Relaxed structures from a DFT study of these cases:
- an As vacancy with added F near the interface of Al2O3 on In-terminated InAs(001)
- an As vacancy near the interface of Al2O3 on In-terminated InAs(001)

They can include metastable forms and reference structures, such as a clean host or a free molecule. Learned potentials proposed many of the starting structures, and made any amorphous part.

A periodic cell (Al62As40H2In48O104), relaxed in r2SCAN:
256
Lattice="12.2171 0 0 0 12.2171 0 -0.1269 -0.2775 28.9809" pbc="T T T"
In 2.673 0.201 0.323
In 6.304 8.741 0.496
In 11.967 9.057 0.512
In 6.154 3.028 0.59
In 8.964 6.139 0.589
In 9.241 11.839 0.656
As 1.378 4.22 1.422
As 4.435 7.333 1.653
As 1.465 10.605 1.8
As 10.742 1.373 1.89
As 4.412 1.509 1.852
As 7.405 10.604 1.997
As 7.54 4.591 2.137
As 10.649 7.446 2.091
In 3.019 8.996 3.239
In 2.869 3.044 3.321
In 0.092 5.833 3.262
In 5.914 -0.034 3.448
In 9.164 2.96 3.394
In 9.06 9.066 3.434
In 5.904 6.061 3.508
In 0.022 12.101 3.464
As 1.507 7.479 4.831
As 7.568 1.443 4.902
As 10.717 4.462 4.91
As 4.455 10.538 4.897
As 10.628 10.588 4.936
As 1.496 1.465 4.952
As 4.407 4.472 4.964
As 7.524 7.566 4.964
In 6.029 2.963 6.448
In 9.121 6.009 6.402
In 12.158 8.996 6.403
In 12.166 2.948 6.493
In 2.98 6.056 6.51
In 6.034 9.098 6.483
In 2.994 12.113 6.457
In 9.083 12.121 6.457
As 1.448 10.569 7.941
As 4.524 1.42 8.003
As 10.605 1.441 7.986
As 1.451 4.506 8.015
As 7.573 4.513 7.956
As 4.564 7.543 8.026
As 10.615 7.516 7.996
As 7.552 10.618 8.016
In 3.007 2.996 9.521
In 9.092 2.999 9.501
In 9.058 9.049 9.533
In 3.044 9.127 9.486
In 12.143 12.11 9.474
In 6.038 -0.088 9.584
In 6.084 6.001 9.584
In 12.127 5.987 9.568
As 1.549 7.542 10.946
As 1.451 1.448 11.008
As 7.568 1.503 11.047
As 10.6 10.623 11.001
As 10.606 4.446 11.122
As 4.534 4.466 11.111
As 4.488 10.632 11.125
As 7.562 7.548 11.15
In 0.083 9.155 12.386
In 9.108 -0.021 12.539
In 2.99 0.046 12.624
In 12.121 2.85 12.628
In 3.009 6.075 12.592
In 6.047 2.928 12.682
In 9.18 6.07 12.682
In 5.918 9.003 12.699
As 10.947 7.598 13.916
As 7.488 10.717 13.971
As 1.277 10.845 14.026
As 1.524 4.397 14.058
As 7.557 4.518 14.167
As 10.635 1.317 14.258
As 4.569 1.39 14.326
As 4.442 7.457 14.301
In 9.139 9.096 15.147
H 8.111 7.621 15.219
In 2.901 9.407 15.37
In 0.106 5.998 15.51
In 8.874 2.732 15.574
In 3.328 3.313 15.625
In 6.056 11.892 15.859
In 11.876 11.881 15.998
In 6.235 5.807 16.073
O 7.316 1.466 16.246
O 10.935 9.976 16.238
O 4.638 10.072 16.369
O 4.226 5.008 16.624
O 10.793 5.523 16.694
O 1.621 6.664 16.946
O 6.415 7.709 16.945
O 1.497 -0.016 17.172
O 8.228 10.128 17.249
O 2.479 2.632 17.428
O 7.889 5.263 17.412
Al 5.018 8.671 17.39
O 1.792 9.479 17.418
Al 9.453 6.147 17.504
O 9.417 3.012 17.583
O 9.368 7.922 17.593
O 11.638 1.344 17.665
Al 3.156 5.968 17.677
Al 10.594 9.242 17.789
Al 7.657 8.56 17.916
Al 7.29 1.393 17.992
Al 1.14 1.531 17.96
O 6.104 0.072 18.108
Al 1.204 7.976 18.068
O 3.929 7.52 18.216
Al 1.978 10.984 18.331
O 8.775 0.667 18.596
O 5.956 9.533 18.63
Al 8.705 11.148 18.595
Al 8.4 3.986 18.656
O 11.803 8.349 18.725
Al 10.379 2.002 18.761
O 6.939 2.907 18.836
O 10.438 10.718 18.768
O 2.568 4.886 19.018
Al 5.218 11.123 19.047
O 3.536 11.171 18.962
Al 2.905 3.143 19.101
O 9.472 5.568 19.254
O 5.522 5.125 19.456
O 7.523 7.627 19.476
O 1.829 7.431 19.588
O 1.665 1.968 19.659
O 11.698 3.319 19.653
O 0.855 11.427 19.775
O 8.099 10.147 19.923
O 4.301 2.619 20.088
O 9.333 3.173 20.099
Al 5.848 3.554 20.088
Al 6.227 6.527 20.063
Al 11.282 11.467 20.104
O 12.077 5.972 20.167
Al 3.469 7.821 20.209
O 10.742 0.92 20.314
Al 10.776 4.715 20.25
Al 1.663 5.707 20.396
Al 11.609 7.685 20.435
Al 6.576 9.127 20.387
O 5.223 7.882 20.531
Al 8.908 6.61 20.72
O 9.872 8.085 20.831
O 5.621 10.707 20.806
Al 0.546 2.701 20.971
O 3.007 9.315 21.161
Al 1.653 -0.147 21.297
O 7.36 6.089 21.348
O 3.082 6.427 21.333
Al 9.959 2.137 21.401
Al 8.99 9.701 21.42
O 1.468 4.194 21.494
O 10.647 10.499 21.466
O 3.398 -0.024 21.56
Al 4.241 1.578 21.616
O 6.708 3.551 21.631
O 5.962 1.03 21.657
O 10.004 5.474 21.701
O 0.235 8.152 21.878
Al 4.105 10.506 21.94
O 0.994 1.276 22.037
O 7.408 8.809 22.034
O 11.32 2.79 22.314
Al 1.64 9.199 22.332
O 0.89 10.837 22.328
O 8.328 11.184 22.314
Al 6.614 11.688 22.285
O 8.761 1.678 22.548
Al 7.021 2.132 22.655
Al 7.021 5.135 22.776
Al 3.956 6.404 22.842
O 3.837 2.628 22.911
O 5.208 5.147 22.945
Al 11.484 10.759 23.023
O 4.793 7.87 23.238
O 5.396 10.84 23.188
Al 1.338 4.572 23.26
O -0.029 5.63 23.403
Al 8.975 0.132 23.539
O 10.881 0.2 23.455
Al 0.003 1.587 23.503
O 8.472 4.409 23.516
Al 10.273 5.229 23.497
Al 6.504 8.129 23.453
O 3.045 10.356 23.556
Al -0.039 7.481 23.721
O 7.124 0.512 23.829
O 1.757 8.2 23.753
Al 4.74 3.718 23.881
O 2.738 5.534 23.935
O 7.166 6.585 24.045
O 11.507 9.382 24.105
O 6.328 2.856 24.185
O 0.958 3.109 24.184
O 10.34 6.888 24.221
Al 4.274 11.28 24.428
O 4.504 0.659 25.036
Al 2.669 9.149 24.971
O 6.564 9.059 25.025
O 8.941 11.289 25.005
O 0.724 0.842 25.142
Al 8.349 3.635 25.106
O 10.113 4.125 25.201
Al 6.473 1.265 25.356
O 4.478 4.55 25.496
Al 3.313 5.928 25.621
O 0.3 7.519 25.613
Al 7.47 10.453 25.599
O 3.532 7.722 25.735
Al 1.299 2.442 25.787
Al 7.293 6.403 25.832
Al 11.984 9.294 25.841
O 4.198 10.136 25.774
O 8.178 2.003 25.864
O 1.442 10.123 25.936
Al 10.434 6.958 25.974
O 7.254 4.612 26.161
Al 5.157 8.414 26.202
O 6.437 11.733 26.267
O 11.407 10.947 26.369
Al 0.725 11.765 26.365
O 8.747 7.092 26.519
Al 4.078 1.392 26.591
O 2.773 2.429 26.611
O 5.839 6.876 26.642
Al 9.724 11.119 26.623
O 5.618 2.254 26.691
Al 5.631 4.056 26.738
Al 10.922 4.031 26.753
O 0.187 3.113 26.942
O 10.695 8.502 26.857
O 2.237 5.641 26.995
O 11.366 5.725 26.981
O 8.389 9.964 27.002
Al 0.722 6.609 27.102
Al 5.069 10.974 27.118
Al 8.73 1.794 27.578
O 4 -0.014 27.717
O 9.511 0.218 27.717
O 5.448 9.399 27.749
O 10.067 2.917 27.839
Al 9.105 8.562 27.776
O 0.977 0.372 27.94
H 9.135 5.034 28.118
O 4.987 4.272 28.369
O 0.92 7.619 28.459
O 7.547 1.651 28.816
In 11.935 2.062 28.755
O 10.059 9.78 28.929
In 3.139 5.208 28.956
O 8.043 7.751 28.973

A periodic cell (Al62As40FH2In48O104, charge -1), relaxed in r2SCAN:
257
Lattice="12.2171 0 0 0 12.2171 0 -0.1269 -0.2775 28.9809" pbc="T T T"
In 3.291 5.447 0.027
In 2.696 0.173 0.328
In 8.941 6.113 0.537
In 6.306 8.743 0.505
In 11.945 9.026 0.5
In 6.159 2.996 0.625
In 9.244 11.827 0.641
As 1.389 4.192 1.44
As 4.442 7.318 1.641
As 1.472 10.564 1.764
As 10.739 1.34 1.894
As 4.409 1.482 1.864
As 10.635 7.383 2.046
As 7.398 10.602 1.976
As 7.559 4.57 2.128
In 2.979 8.934 3.226
In 2.86 3.005 3.333
In 0.094 5.813 3.254
In 9.136 2.893 3.393
In 9.047 9.016 3.366
In 0.04 12.059 3.418
In 5.907 6.038 3.487
In 5.923 12.166 3.452
As 1.451 7.471 4.831
As 4.447 10.486 4.835
As 10.626 10.54 4.813
As 1.485 1.413 4.939
As 7.6 1.354 4.919
As 4.407 4.445 4.937
As 10.712 4.407 4.857
As 7.521 7.54 4.938
In 9.097 5.925 6.335
In 6.033 2.905 6.381
In 5.99 9.051 6.445
In 3.017 12.058 6.405
In 12.149 2.912 6.459
In 2.935 6.016 6.457
In 12.058 9.042 6.454
In 9.173 11.965 6.505
As 4.518 1.384 7.937
As 7.544 4.453 7.9
As 10.608 7.371 7.92
As 1.515 10.516 7.894
F 10.601 10.508 7.935
As 10.577 1.453 7.956
As 1.453 4.431 7.98
As 4.535 7.476 7.974
As 7.464 10.581 7.977
In 9.196 9.112 9.329
In 11.99 11.908 9.31
In 3.052 9.068 9.444
In 2.954 2.865 9.478
In 9.045 2.957 9.466
In 12.08 5.873 9.502
In 6.076 5.96 9.511
In 6.008 12.118 9.534
As 1.489 7.47 10.842
As 1.355 1.303 10.907
As 7.555 1.452 11.047
As 4.528 4.364 10.986
As 7.639 7.522 10.958
As 10.559 4.373 11.104
As 10.604 10.528 11.062
As 4.484 10.601 11.062
In 2.956 5.94 12.388
In 0.037 8.983 12.386
In 9.096 -0.109 12.516
In 2.934 -0.02 12.53
In 12.122 2.772 12.543
In 6.051 8.987 12.475
In 6.008 2.91 12.646
In 9.079 6.006 12.588
As 4.388 7.502 13.902
As 10.827 7.478 13.915
As 1.436 4.414 13.964
As 1.421 10.573 13.976
As 7.482 10.646 13.952
As 10.659 1.239 14.21
As 4.448 1.38 14.213
As 7.461 4.538 14.195
In 9.217 9.149 15.153
In 8.773 2.604 15.377
In 3.184 3.282 15.519
In 0.002 5.922 15.53
In 2.939 9.138 15.51
In 5.723 6.004 15.626
H 8.238 7.712 15.67
In 12.009 11.664 15.713
In 5.884 11.878 15.713
O 7.199 1.333 16.008
O 4.728 10.088 16.138
O 11 9.898 16.268
O 4.006 5.006 16.511
O 10.894 5.102 16.776
O 6.373 7.538 16.937
O 1.383 6.701 16.995
O 1.173 0.073 17.229
O 3.763 7.7 17.152
Al 5.155 8.759 17.225
O 2.385 2.614 17.342
O 8.303 9.806 17.271
O 8.925 2.666 17.431
O 1.743 9.628 17.485
Al 3.028 6.092 17.574
O 9.746 7.722 17.603
Al 7.953 8.062 17.573
Al 9.797 5.947 17.749
Al 7.259 1.359 17.775
O 11.459 1.801 17.81
O 8.147 5.339 17.826
O 6.01 0.079 17.946
Al 0.926 1.684 17.93
Al 10.735 9.192 17.853
Al 1.332 8.071 18.127
Al 1.85 11.145 18.386
O 8.658 0.462 18.452
Al 8.666 10.954 18.531
Al 8.207 3.782 18.578
O 5.697 9.628 18.614
Al 9.978 1.758 18.716
O 6.717 2.79 18.741
O 10.427 10.664 18.805
O 11.997 8.456 18.914
O 3.418 11.487 18.927
Al 2.935 3.138 18.96
O 2.61 4.876 18.955
Al 5.094 11.241 18.995
O 2.411 7.36 19.326
O 7.565 7.714 19.312
O 5.512 5.132 19.436
O 10.018 5.891 19.493
O 1.595 2.129 19.598
O 9.202 3.05 19.87
Al 6.377 6.512 19.891
O 0.778 11.533 19.882
O 8.034 10.23 19.961
O 4.225 2.644 20.089
Al 5.79 3.546 20.053
Al 6.569 9.165 20.195
Al 11.186 11.518 20.154
O 10.607 0.943 20.314
O 0.228 6.183 20.345
Al 1.943 5.71 20.421
O 5.268 7.827 20.355
O 11.546 3.397 20.493
Al 11.129 5.044 20.541
Al 3.558 7.919 20.546
Al 11.64 7.828 20.565
Al 9.067 6.622 20.845
O 5.543 10.796 20.77
Al 0.839 2.805 21.039
O 9.895 8.168 20.963
O 7.462 6.08 21.245
O 2.979 9.43 21.233
Al 1.533 -0.048 21.412
Al 10.092 2.403 21.371
Al 8.928 9.743 21.434
O 3.1 6.516 21.505
O 10.606 10.544 21.528
O 3.29 0.096 21.622
Al 4.222 1.653 21.644
O 6.692 3.59 21.578
O 1.722 4.237 21.572
O 5.921 1.094 21.662
O 10.113 5.529 21.881
O 7.355 8.814 21.935
Al 4.085 10.663 21.929
O 0.304 8.292 21.96
O 0.828 1.411 22.107
Al 6.597 11.745 22.244
O 8.767 1.683 22.35
O 8.276 11.174 22.353
Al 1.663 9.348 22.508
O 0.847 10.947 22.466
Al 7.072 2.184 22.609
Al 7.086 5.153 22.716
O 3.822 2.715 22.932
O 10.979 2.987 22.941
O 5.281 5.175 22.999
Al 4.037 6.419 22.968
Al 11.423 10.777 23.1
O 4.829 7.931 23.162
O 5.363 10.941 23.176
Al 1.513 4.59 23.354
O 0.139 5.624 23.408
Al 6.541 8.165 23.385
Al 8.98 0.209 23.453
O 10.853 0.229 23.505
O 8.46 4.34 23.517
Al 10.451 4.967 23.59
O 3.017 10.406 23.596
Al 12.073 1.711 23.653
O 7.157 0.586 23.791
Al 0.025 7.442 23.796
O 1.799 8.236 23.833
Al 4.788 3.739 23.919
O 2.851 5.583 24.046
O 7.237 6.627 23.964
O 6.336 2.854 24.18
O 11.5 9.382 24.172
O 1.08 3.151 24.271
O 10.477 6.742 24.288
Al 4.264 11.322 24.451
O 6.58 9.089 24.965
O 8.944 11.347 24.953
O 4.484 0.7 25.052
Al 8.349 3.634 25.125
Al 2.676 9.182 25.065
O 0.637 0.911 25.233
Al 6.493 1.291 25.333
O 10.079 4.157 25.336
Al 7.497 10.476 25.534
O 4.506 4.516 25.551
Al 3.425 5.958 25.731
O 0.385 7.533 25.68
Al 7.322 6.404 25.757
O 3.568 7.762 25.776
O 4.22 10.162 25.781
O 8.184 2.014 25.893
Al 1.32 2.473 25.877
Al 11.994 9.28 25.898
Al 10.452 6.907 26.018
O 1.446 10.16 25.999
O 7.26 4.628 26.153
Al 5.208 8.443 26.167
O 6.453 11.742 26.216
O 11.397 10.929 26.415
Al 0.692 11.79 26.413
O 5.83 6.858 26.516
O 8.748 7.111 26.481
Al 4.105 1.396 26.634
Al 9.713 11.176 26.558
O 5.65 2.246 26.707
O 2.773 2.394 26.74
Al 5.673 4.041 26.774
Al 10.907 4.045 26.87
O 10.731 8.446 26.919
O 8.432 9.967 26.928
O 0.188 3.142 27.016
O 2.303 5.652 27.058
O 11.41 5.728 27.058
Al 5.123 10.98 27.119
Al 0.771 6.607 27.159
Al 8.73 1.796 27.608
O 4.054 -0.026 27.742
O 9.508 0.219 27.707
O 5.522 9.395 27.715
Al 9.105 8.572 27.76
O 10.067 2.905 27.932
O 0.973 0.366 27.989
H 9.099 5.043 28.038
O 5.029 4.266 28.399
O 0.973 7.603 28.525
O 7.542 1.611 28.836
In 11.959 2.059 28.818
O 8.017 7.729 28.923
O 10.019 9.742 28.963

A periodic cell (Al62As40FH2In48O104, charge +1), relaxed in r2SCAN:
257
Lattice="12.2171 0 0 0 12.2171 0 -0.1269 -0.2775 28.9809" pbc="T T T"
In 3.292 5.418 0
O 10.121 10.025 0.027
In 2.701 0.155 0.315
In 11.937 9.018 0.418
In 8.937 6.086 0.478
In 6.301 8.709 0.475
In 6.177 2.937 0.556
In 9.187 11.859 0.598
As 1.401 4.147 1.418
As 4.45 7.282 1.627
As 1.469 10.533 1.733
As 4.431 1.457 1.837
As 10.739 1.307 1.891
As 10.658 7.339 1.971
As 7.402 10.57 1.963
As 7.561 4.53 2.078
In 0.095 5.767 3.18
In 3.011 8.932 3.167
In 9.177 2.906 3.335
In 2.896 2.989 3.289
In 9.066 8.954 3.275
In 0.042 12.015 3.387
In 5.909 12.123 3.41
In 5.924 5.999 3.45
As 7.572 1.392 4.848
As 1.519 7.39 4.755
As 10.658 10.432 4.792
As 4.459 10.46 4.834
As 1.525 1.371 4.883
As 4.429 4.414 4.922
As 10.71 4.421 4.854
As 7.535 7.52 4.893
In 9.028 11.899 6.233
In 9.127 5.977 6.324
In 12.177 8.889 6.306
In 6.014 2.877 6.395
In 0.036 2.955 6.355
In 2.971 5.98 6.447
In 6.044 9.045 6.419
In 3.017 12.024 6.383
As 10.948 0.978 7.568
As 1.514 10.423 7.84
As 4.503 1.354 7.932
As 7.513 4.511 7.862
As 4.543 7.496 7.942
As 10.609 7.469 7.911
As 1.445 4.445 7.989
As 7.55 10.574 7.974
F 9.809 1.796 8.796
In 3.066 9.042 9.446
In 9.076 8.991 9.449
In 2.986 2.892 9.465
In 12.073 5.937 9.483
In 6.018 5.981 9.499
In 0.066 11.882 9.455
In 6.027 12.121 9.516
In 8.664 3.33 9.852
As 1.487 7.485 10.849
As 1.403 1.376 10.964
As 4.521 4.375 11.007
As 7.578 7.478 11.03
As 4.484 10.613 11.039
As 10.597 10.552 10.951
As 7.445 1.453 11.154
As 10.587 4.468 11.16
In 2.947 5.96 12.403
In 0.019 9.02 12.364
In 9.117 -0.094 12.501
In 6.015 9.02 12.52
In 2.947 -0.04 12.572
In 12.082 2.787 12.603
In 9.096 6.056 12.705
In 5.923 2.92 12.753
As 4.372 7.51 13.919
As 7.48 10.687 13.937
As 1.423 4.439 13.964
As 10.838 7.56 13.95
As 1.396 10.582 13.987
As 10.639 1.237 14.225
As 7.439 4.556 14.222
As 4.39 1.385 14.281
In 9.187 9.197 15.192
In 8.758 2.624 15.397
In 0.002 5.957 15.54
In 2.921 9.146 15.539
In 3.145 3.316 15.559
H 8.226 7.734 15.63
In 5.705 6.02 15.668
In 5.877 11.892 15.744
In 12.004 11.686 15.759
O 7.186 1.349 16.017
O 4.733 10.097 16.12
O 10.992 9.923 16.285
O 3.989 5.028 16.533
O 10.857 5.123 16.73
O 6.383 7.562 16.933
O 1.378 6.72 16.999
O 3.774 7.713 17.13
O 1.186 0.078 17.238
Al 5.16 8.779 17.224
O 8.289 9.823 17.272
O 2.361 2.626 17.36
O 8.922 2.681 17.438
O 1.736 9.634 17.486
Al 3.022 6.121 17.619
O 9.735 7.738 17.599
Al 7.946 8.08 17.603
Al 9.781 5.957 17.742
Al 7.248 1.373 17.789
O 11.444 1.77 17.79
O 8.133 5.347 17.821
Al 10.733 9.203 17.871
O 6.001 0.088 17.952
Al 0.913 1.683 17.951
Al 1.318 8.081 18.14
Al 1.849 11.148 18.403
O 8.648 0.472 18.454
Al 8.66 10.966 18.542
Al 8.199 3.795 18.589
O 5.701 9.638 18.616
Al 9.972 1.761 18.722
O 6.708 2.803 18.748
O 10.42 10.674 18.816
O 11.993 8.467 18.929
O 3.418 11.483 18.933
Al 2.921 3.138 18.983
O 2.597 4.875 18.971
Al 5.094 11.248 19.013
O 2.437 7.356 19.296
O 7.56 7.717 19.326
O 5.502 5.141 19.445
O 10.016 5.893 19.483
O 1.582 2.122 19.611
O 9.194 3.054 19.873
Al 6.37 6.517 19.91
O 0.775 11.532 19.89
O 8.03 10.23 19.964
O 4.218 2.647 20.101
Al 5.78 3.554 20.065
Al 6.563 9.173 20.21
Al 11.182 11.523 20.169
O 10.606 0.95 20.317
O 0.23 6.193 20.342
Al 1.936 5.696 20.44
O 5.262 7.836 20.361
O 11.543 3.404 20.471
Al 11.13 5.051 20.535
Al 3.554 7.924 20.547
Al 11.635 7.833 20.582
Al 9.065 6.626 20.844
O 5.541 10.796 20.778
O 9.891 8.173 20.963
Al 0.82 2.8 21.051
O 2.97 9.429 21.241
O 7.462 6.085 21.253
Al 1.533 -0.054 21.425
Al 10.088 2.412 21.372
Al 8.924 9.747 21.44
O 3.087 6.525 21.507
O 10.605 10.545 21.539
O 3.29 0.092 21.632
O 6.688 3.597 21.587
O 1.713 4.23 21.581
O 5.919 1.098 21.666
Al 4.219 1.653 21.655
O 10.12 5.54 21.877
O 7.352 8.821 21.943
Al 4.083 10.659 21.94
O 0.302 8.286 21.978
O 0.828 1.405 22.116
O 8.274 11.185 22.348
Al 6.594 11.751 22.251
O 8.767 1.694 22.357
Al 1.662 9.344 22.525
O 0.845 10.942 22.479
Al 7.07 2.188 22.613
Al 7.088 5.161 22.726
O 3.826 2.713 22.947
O 10.994 2.989 22.926
O 5.28 5.185 23.001
Al 4.033 6.426 22.967
Al 11.421 10.775 23.113
O 4.825 7.938 23.17
O 5.363 10.945 23.185
Al 8.981 0.217 23.448
Al 1.504 4.584 23.361
O 0.135 5.622 23.412
Al 6.539 8.171 23.393
O 10.855 0.231 23.516
O 8.471 4.354 23.518
Al 10.447 4.973 23.59
O 3.019 10.404 23.607
Al 12.075 1.707 23.657
O 7.157 0.593 23.796
Al 0.02 7.436 23.797
Al 4.793 3.748 23.919
O 1.796 8.233 23.855
O 2.846 5.579 24.041
O 7.235 6.635 23.978
O 6.346 2.867 24.194
O 11.498 9.376 24.187
O 1.077 3.147 24.282
O 10.475 6.74 24.302
Al 4.264 11.33 24.457
O 8.946 11.349 24.944
O 6.586 9.092 24.977
O 4.5 0.707 25.068
Al 8.349 3.637 25.12
Al 2.696 9.177 25.071
O 0.656 0.899 25.237
Al 6.497 1.293 25.339
O 10.084 4.142 25.336
Al 7.505 10.48 25.538
O 4.513 4.53 25.554
Al 3.409 5.951 25.719
O 0.365 7.511 25.694
Al 7.346 6.422 25.769
O 3.589 7.749 25.783
O 4.227 10.164 25.786
O 8.186 2.019 25.902
Al 1.327 2.464 25.881
Al 12.011 9.272 25.904
Al 10.482 6.914 26.034
O 1.46 10.142 26.016
O 7.273 4.641 26.153
Al 5.224 8.441 26.178
O 6.467 11.748 26.23
O 11.412 10.917 26.415
Al 0.707 11.777 26.408
O 8.776 7.136 26.492
Al 9.733 11.189 26.531
Al 4.112 1.408 26.643
O 5.877 6.88 26.57
O 5.664 2.257 26.737
O 2.776 2.401 26.759
Al 5.686 4.063 26.77
Al 10.908 4.035 26.87
O 8.457 9.982 26.931
O 0.18 3.116 27.02
O 2.298 5.627 27.049
O 10.771 8.444 26.985
O 11.408 5.714 27.084
Al 5.129 10.987 27.118
Al 0.774 6.584 27.168
Al 8.751 1.787 27.597
O 4.061 -0.02 27.747
O 9.576 0.235 27.687
O 5.525 9.406 27.724
Al 9.111 8.582 27.771
O 0.975 0.347 27.994
O 10.062 2.915 27.957
H 9.029 5.01 27.977
O 5.045 4.262 28.405
O 1.006 7.563 28.545
O 7.587 1.513 28.848
In 11.939 2.016 28.793
O 8.031 7.726 28.938
